DFT results

With r2SCAN meta-GGA, we obtain for the (100) surface of ErRu4ScZr2 (P4mm, #99) a γ_surf of 2.18 J/m².
Calculations on the (130) surface of Fe2MoO6 (Pbcn, #60) with r2SCAN+U (remark: perhaps lowered by a distortion) yield a γ_surf of 0.79 J/m².
With r2SCAN meta-GGA, we obtain for the (0001) surface of MgPtO3 (R-3) a γ_surf of 0.95 J/m².
Calculations on the (011) surface of N8W2Zr3 (Cmce, #64) with r2SCAN meta-GGA (remark: may be polar) yield a γ_surf of 1.75 J/m².